Calculated properties

## ZrNb2C3 in P-3m1, #164
r2SCAN meta-GGA results
ω_log (r2SCAN): 29.0 meV
clean-limit London penetration depth (r2SCAN): 48 nm
clean-limit coherence length (r2SCAN): 65 nm
r2SCAN superconducting gap anisotropy on the Fermi surface: 19 %
λ_ep⟨(ħω)²⟩ with the r²SCAN functional: 1234 meV²

## Mo4RuSi3 in I4/mcm, #140, (411) surface plane
r2SCAN meta-GGA results
vacuum work function: 4.46 eV

## Sc4MgPdAu9 in I4, #79
r2SCAN meta-GGA results
electrical resistivity at 300 K: 18.3 μΩ·cm

## Cu2MgIn2S5 in Cm, #8
HSE06 hybrid DFT results
computed E_g (direct): 1.30 eV
crystallographic density D_x: 4.12 g cm⁻³
signed distance to the hull of all other phases (positive above): 19 meV/atom

## Ga4SnO7 in Pmn21
HSE06 hybrid DFT results
E_f: -1.77 eV atom⁻¹

## GaAl4As5 in Cmc21, temperature: 300
r²SCAN+rVV10 results
c-axis lattice thermal conductivity at 300 K from the Boltzmann transport equation with r2SCAN: 42.67 W/mK

## OsIr7Al8 in Pm-3m, #221, (210) surface plane
DFT (PBEsol) results
surface energy: 2.82 J m⁻²

## Cu2HgSiTeS3 in Cm, #8
a photodiode's simulation (drift-diffusion, with HSE06's gap and carriers and r²SCAN's spectrum) results
photodetector bandwidth: 11.71 GHz
η × f_3dB: 6.98 GHz
saturation photocurrent per unit area: 5619.6 A/cm²
QE at 940 nm: 60 %

## Mn3SbTe2 in Cm, #8
r2SCAN meta-GGA results
compression modulus: 40 GPa

## Mo2O3 in R-3c, temperature: 300
Boltzmann equation in the hybrid HSE06 results
average frequency-normalised phonon broadening at 300 K at the HSE06 level: 1.8 %
proportion of lattice thermal conductivity due to interband phonon tunnelling at 300 K (Boltzmann transport, HSE06): 3.46 %

## ZrTi3N3 in Cm, #8, spin-orbit: if heavy
r2SCAN meta-GGA results
logarithmic moment ω_log of the Eliashberg spectral function at the r2SCAN level, after any spin-orbit correction: 34.4 meV
London magnetic penetration depth of the defect-free crystal (r2SCAN plus any SOC correction): 64 nm
r2SCAN superconducting coherence length in the clean limit, including any spin-orbit correction: 218 nm
superconducting gap variation across the Fermi surface (r2SCAN, SOC-corrected where applicable): 59 %
λ_ep⟨(ħω)²⟩ in r²SCAN, including any correction for spin–orbit coupling: 872 meV²

## zinc orthosilicate in Pmn21, #31
r2SCAN meta-GGA results
crystallographic density D_x: 4.24 g cm⁻³
signed distance to the hull of all other phases (positive above): 20 meV/atom
E_coh per atom: 4.95 eV atom⁻¹
experiment: Zn2SiO4 (willemite, R-3): density 4.04 g/cm³ (specific gravity of natural mineral)

## Sc3S4 in I-43d, #220
r2SCAN meta-GGA results
E_f: -2.01 eV atom⁻¹

## Rb2Mg2Zn3Sb4 in Cmcm, temperature: 300
Boltzmann equation in PET-MAD, on a structure that the potential relaxed and DFT didn't results
directionally averaged lattice contribution to the thermal conductivity at 300 K (MLFF + BTE): 1.20 W/mK
average isotopically pure lattice thermal conductivity at 300 K (BTE, machine-learning potential): 1.21 W/mK
average fractional linewidth Γ/ω at T = 300 K from the phonon BTE with an ML potential: 2.70 %
proportion of lattice thermal conductivity due to interband phonon tunnelling at 300 K (Boltzmann transport, machine-learned interatomic potential): 13.00 %
proportion of heat-carrying phonon scattering due to 4-phonon interactions at 300 K (Peierls-Boltzmann equation, machine-learning force field): 14.0 %
phonon mean free path at 50% cumulative lattice thermal conductivity at 300 K (BTE, machine-learning potential): 22.1 nm

## KFePt2O6 in P-31m, #162
r²SCAN+U results
volume: 15.8 Å3/atom

## CoAuO2 in P63/mmc, #194
r²SCAN+U results
compression modulus: 213 GPa